Calculated properties

β-silicon nitride (#176), complex formed by a Si vacancy defect and H in an interstitial position, charge -3, atom: Si with 4 N at 1.62 to 1.79 Å, 2.9 Å from the defect; DFT-r2SCAN; net Bader charge on Si in the ground state: 3.08 e; Δq_Bader(Si) relative to the pristine bulk: 0.00 e
4H-silicon carbide, Si-site Ge, 4H polytype, charge 0, on the Si site with 4 C at 1.89 to 1.90 Å, atom: Si with 4 C at 1.87 to 1.90 Å, 3.1 Å from the defect; DFT-r2SCAN; net Bader charge on Si in the ground state: 2.77 e; Δq_Bader(Si) relative to the pristine bulk: 0.01 e
clean Si(100)-p(2×2) surface with asymmetric dimers, surface Si atom (bonded to 3 Si, and to F of the adsorbate; 0.6 Å below the adsorbate-free surface's top heavy atom) beside intact adsorbed CH3F, adsorbate coverage of 0.85 per nm²; r2SCAN on r2SCAN+rVV10 geometries; Si Bader charge (ground state): 0.00 e; q_Bader(Si) with the core hole (hole charge included): -0.75 e
clean NiSi(010) (Pnma setting, b the shortest axis), surface Si atom (bonded to 4 Ni and Si, and to Si of the adsorbate; 0.1 Å above the adsorbate-free surface's top heavy atom) beside intact adsorbed SiH2Cl2, adsorbate coverage of 0.89 per nm²; r2SCAN on r2SCAN+rVV10 geometries (remark: the thin slab distorts; the surface is metastable, as it has a lower form; at best metastable, as a reacted form is lower); Si Bader charge (ground state): 0.37 e; q_Bader(Si) with the core hole (hole charge included): -0.71 e
SiO₂(101) (α-cristobalite, single SiOH: 4.9 nm⁻²), surface Si atom (bonded to 3 O, and to O of the adsorbate; 1.9 Å below the adsorbate-free surface's top heavy atom) beside reacted butanal (turned into C4H9O2 (with OH from the slab, on Si)), adsorbate coverage of 0.61 per nm²; r2SCAN on r2SCAN+rVV10 geometries (remark: other products may be lower); Si Bader charge (ground state): 3.23 e; q_Bader(Si) with the core hole (hole charge included): 3.50 e
CoSi₂(111) (bare, Si-Co-Si termination), surface Si atom (bonded to 3 Co and 3 Si, and to O of the adsorbate; level with the adsorbate-free surface's top heavy atom) beside intact adsorbed AlMe2(OiPr), adsorbate coverage of 0.91 per nm²; r2SCAN on r2SCAN+rVV10 geometries (remark: at best metastable, as a reacted form is lower); Si Bader charge (ground state): 1.09 e; q_Bader(Si) with the core hole (hole charge included): 0.26 e